First-principles data

| Compound | System | Theory | Breaking Sc–C bond length [Å] | Breaking-bond Sc-C MBO | Breaking H–O bond length [Å] | Breaking-bond H-O MBO | Interatomic distance R(Sc-O) of the incipient bond [Å] | Mayer bond index for the forming Sc-O bond |
|---|---|---|---|---|---|---|---|---|
| transition state of the gas-phase protolysis ScCp2Cl + CH3OH → Sc(CH3O)CpCl + CpH | singlet path | ωB97X-D3(BJ) | 2.57 | 1.10 | 1.37 | 0.27 | 2.03 | 0.61 |